Simulation summary

PBEsol predicts that Ga4N3P in No. 160 (at p = 6 GPa) has a volume of 12.8 Å³/atom.